Simulation summary

| Crystal | Symmetry | Theory | Formation enthalpy [eV per atom] |
|---|---|---|---|
| BaPdBN | P4/nmm | r2SCAN | -0.89 |